Simulation summary

* OH-terminated amorphous TiO₂ (4.1 OH nm⁻²), tetrakis(dimethylamido)titanium adsorbed on a full inhibitor layer of acetylacetone (enol) (bound by Hacac + OH* → C5H7O2* + H2O; 2.0 per nm²), 1.46 nm² of surface per supercell: optB88-vdW//r2SCAN+rVV10 (remark: not checked against measurements; one patch of a glass that a learned potential made) molecular ΔE_ads (negative for binding) -1.38 eV